When SrOsF6 (P-1) is calculated with r²SCAN, the magnitude of the Os spin magnetic moment with spin-orbit coupling is 0.94 μB.
We ran r²SCAN on Hf₂ZrFe₄As₄ (Pm) and found that its magnitude of the Fe spin magnetic moment with spin-orbit coupling is 2.57 μB.
When CuCrSbO6 (P42nm) is calculated with r2SCAN+U, the magnitude of the Cu spin magnetic moment with spin-orbit coupling is 1.04 μB, the magnitude of the Cr spin magnetic moment with spin-orbit coupling is 1.69 μB and the magnitude of the O spin magnetic moment with spin-orbit coupling is 0.16 μB.
When Rb₂Np₃O₈(TeO₃)₂ (P1̄) is calculated with r2SCAN+U, the magnitude of the Np spin magnetic moment with spin-orbit coupling is 0.75 μB.
When KTl₂Ni₂F₇ (I4/mmm) is calculated with r2SCAN+U, the magnitude of the Ni spin magnetic moment with spin-orbit coupling is 1.73 μB.
We ran r2SCAN+U+rVV10 on TlMgVBr₆ (C2) and found that its magnitude of the V spin magnetic moment with spin-orbit coupling is 1.86 μB and its total spin magnetic moment with spin-orbit coupling is 2.00 μB per formula unit.
When Tl₂Cr₂TiSe₆ (C2/m) is calculated with r2SCAN+rVV10, the magnitude of the Cr spin magnetic moment with spin-orbit coupling is 2.90 μB and the total spin magnetic moment with spin-orbit coupling is 6.00 μB per formula unit.
We ran r²SCAN on CePtSn (Pnma) and found that its magnitude of the Ce spin magnetic moment with spin-orbit coupling is 0.91 μB.
We ran r2SCAN+U on KCaPuBr₆ (P3̄1c) and found that its magnitude of the Pu spin magnetic moment with spin-orbit coupling is 4.65 μB and its total spin magnetic moment with spin-orbit coupling is 4.86 μB per formula unit.
We ran r²SCAN on Hf₃Co₂Zn₃ (P6̄2m) and found that its magnitude of the Co spin magnetic moment with spin-orbit coupling is 0.75 μB.
We ran r²SCAN on Fe₁₄NiIr (Cmmm) and found that its magnitude of the Ni spin magnetic moment with spin-orbit coupling is 1.08 μB, its magnitude of the Ir spin magnetic moment with spin-orbit coupling is 0.75 μB and its total spin magnetic moment with spin-orbit coupling is 40.10 μB per formula unit.
When Gd₆IrI₁₀ (P1̄) is calculated with r2SCAN+rVV10, the magnitude of the Gd spin magnetic moment with spin-orbit coupling is 7.03 μB.
We ran r2SCAN+U on Cr3Am(BO3)4 (C2) and found that its magnitude of the Cr spin magnetic moment with spin-orbit coupling is 2.43 μB, its magnitude of the Am spin magnetic moment with spin-orbit coupling is 5.32 μB and its total spin magnetic moment with spin-orbit coupling is 14.84 μB per formula unit.
We ran r2SCAN+rVV10 on Hg2UCl5 (I4/mmm) and found that its magnitude of the U spin magnetic moment with spin-orbit coupling is 1.44 μB and its total spin magnetic moment with spin-orbit coupling is 1.50 μB per formula unit.
We ran r²SCAN on BaAmO₃ (C2/c) and found that its magnitude of the Am spin magnetic moment with spin-orbit coupling is 4.40 μB.
We ran r2SCAN+U on RbKNpBr₆ (P3̄1c) and found that its magnitude of the Np spin magnetic moment with spin-orbit coupling is 2.84 μB and its total spin magnetic moment with spin-orbit coupling is 2.88 μB per formula unit.
When τ-phase U₂Co₂₁B₆ is calculated with r²SCAN, the magnitude of the U spin magnetic moment with spin-orbit coupling is 0.84 μB and the total spin magnetic moment with spin-orbit coupling is 23.47 μB per formula unit.
When CuTa2(P2O7)3 (P21/c) is calculated with r2SCAN+U, the magnitude of the Cu spin magnetic moment with spin-orbit coupling is 0.81 μB and the total spin magnetic moment with spin-orbit coupling is 1.00 μB per formula unit.
We ran r²SCAN on Sc₂HfTiAs₄ (P2/m) and found that its magnitude of the Ti spin magnetic moment with spin-orbit coupling is 0.66 μB.
We ran r2SCAN+rVV10 on CaCeI₄ (P2/m) and found that its magnitude of the Ce spin magnetic moment with spin-orbit coupling is 1.55 μB.
When Rb₂NpO₂F₄ (C2/m) is calculated with r2SCAN+U, the magnitude of the Np spin magnetic moment with spin-orbit coupling is 0.74 μB and the total spin magnetic moment with spin-orbit coupling is 0.93 μB per formula unit.
When Mn2AtCl3 (P-3m1) is calculated with r2SCAN+U+rVV10, the magnitude of the Mn spin magnetic moment with spin-orbit coupling is 4.50 μB.
We ran r²SCAN on LaGdO₂Te (I4mm) and found that its magnitude of the Gd spin magnetic moment with spin-orbit coupling is 6.83 μB.
We ran r²SCAN on Hf₃Ta₃FeGa₂ (P6̄2m) and found that its magnitude of the Fe spin magnetic moment with spin-orbit coupling is 0.49 μB.